Within r²SCAN+U, Mn8PoO16 (P-1) is found to have a net moment of 1.0 μB/atom. Within r²SCAN, Fr2ThF7 (No. 15) is found to have a net moment of 0.1 μB/atom. triclinic K$_{2}$TlRuBr$_{6}$ (P$\bar{1}$) was studied in r²SCAN+rVV10, where its net moment equals 0.0 μB/atom. Within r²SCAN, BaGd2Si2S8 (Cc) is found to have a net moment of 0.0 μB/atom. triclinic CuTiO$_{3}$ (P$\bar{1}$) was studied in r²SCAN, where its net moment equals 0.0 μB/atom. Within r²SCAN+U, orthorhombic CuPdO$_{2}$ (Pmna) is found to have a net moment of 0.0 μB/atom. Within r²SCAN, orthorhombic Pa$_{2}$S$_{3}$ (Pnma) is found to have a net moment of 0.0 μB/atom. monoclinic Tl$_{3}$YPu$_{2}$Se$_{6}$ (C2/m) was studied in r²SCAN+rVV10, where its net moment equals 0.0 μB/atom.